Simulation summary

At the r2SCAN+rVV10 level, Sn2P2S6 in R-3 shows an electron density-of-states effective mass of 4.25 m_e, an electron effective mass in the lightest direction of 0.65 m_e, a vertical energy gap from the conduction band edge to the next band up of 1.00 eV, a hole density-of-states effective mass of 2.93 m_e, a hole effective mass in the lightest direction of 0.71 m_e and a hole effective mass in the heaviest direction of 1.11 m_e.